## MnFe4Ni5 (No. 83)
MEAM (force field) results
remark: without LO-TO splitting
top optical phonon: 270 cm⁻¹

## Sc5Pd4Au (No. 123)
PET-OMat-S (machine-learned potential) results
remark: without LO-TO splitting
top optical phonon: 243 cm⁻¹

## Au5In (P2/m)
DFT (PBEsol) results
remark: without LO-TO splitting
top optical phonon: 142 cm⁻¹

## CdSnZn2Te4 (I-4)
PET-OMat-S (machine-learned potential) results
remark: without LO-TO splitting
top optical phonon: 160 cm⁻¹

## Sn5HgSe6 (No. 12)
DFT (PBEsol) results
remark: without LO-TO splitting
top optical phonon: 140 cm⁻¹

## Mg8PdAu2 (Immm)
DFT (PBEsol) results
remark: without LO-TO splitting
top optical phonon: 305 cm⁻¹

## CoPt4 (No. 166)
PET-OMat-S (machine-learned potential) results
remark: without LO-TO splitting
top optical phonon: 250 cm⁻¹

## HfNb2B4 (Immm)
PET-OMAD-S (machine-learned potential) results
remark: without LO-TO splitting
top optical phonon: 677 cm⁻¹

## Ta2Pd (Fmmm)
DFT (PBEsol) results
remark: without LO-TO splitting
top optical phonon: 175 cm⁻¹

## MgNb2S4 (No. 58)
DFT (PBEsol) results
remark: without LO-TO splitting
top optical phonon: 435 cm⁻¹

## TaS2H (No. 160)
MACE-MPA-0+D3(BJ) (machine-learned potential) results
remark: without LO-TO splitting
top optical phonon: 1460 cm⁻¹

## HfPt2Cu (No. 139)
DFT (PBEsol) results
remark: without LO-TO splitting
top optical phonon: 178 cm⁻¹